Simulation summary

When transfer of the CH3C(CH2)(CH3)N ligand from adsorbed Mo(CH3C(CH2)(CH3)N) to the Mo(110) surface, giving Mo* and CH3C(CH2)(CH3)N* is calculated with harmonic transition-state theory on RPBE//rev-vdW-DF2 (remark: an earlier saddle may be higher), the log10(k1/s⁻¹), forward step, T = 200 °C is 10.2, the log10(k1/s⁻¹), forward step, T = 300 °C is 10.6, the log10(k1/s⁻¹), forward step, T = 400 °C is 10.9 and the common logarithm of the rate constant of the back reaction in s⁻¹ per site, at 300 °C and unit coverages is 7.9. We ran harmonic transition-state theory on RPBE//rev-vdW-DF2 on the elementary step CH3CH2CH3* → CH3CH2CH2* + H* at the Al/Sc-terminated (111) surface of Al3Sc (remark: the reactant is unbound in this method, so this means little) and found that its log10(k1/s⁻¹), forward step, T = 200 °C is -3.3, its log10(k1/s⁻¹), forward step, T = 300 °C is -0.7 and its log10(k1/s⁻¹), forward step, T = 400 °C is 1.2. We ran harmonic transition-state theory on optB88-vdW//rev-vdW-DF2 on CH3CH2C(ads) → CH3CHC(ads) + H(ads) on Al-terminated γ-TiAl(110) (remark: the same calculation in rev-vdW-DF2 missed its lab check on barriers) and found that its log10(k1/s⁻¹), forward step, T = 200 °C is 3.7, its log10(k1/s⁻¹), forward step, T = 300 °C is 5.3, its log10(k1/s⁻¹), forward step, T = 400 °C is 6.4 and its common logarithm of the rate constant of the back reaction in s⁻¹ per site, at 300 °C and unit coverages is 4.1. When CH2C(CH)O* + O* -> CH2C(C)O* + OH* on Rh (111) is calculated with harmonic transition-state theory on RPBE//rev-vdW-DF2, the log10 of the forward rate coefficient in s⁻¹ per surface site at 200 °C, for unit coverages of the reactants is 0.0, the log10 of the forward rate coefficient in s⁻¹ per surface site at 300 °C, for unit coverages of the reactants is 2.3, the log10 of the forward rate coefficient in s⁻¹ per surface site at 400 °C, for unit coverages of the reactants is 3.9 and the common logarithm of the rate constant of the back reaction in s⁻¹ per site, at 300 °C and unit coverages is 4.3.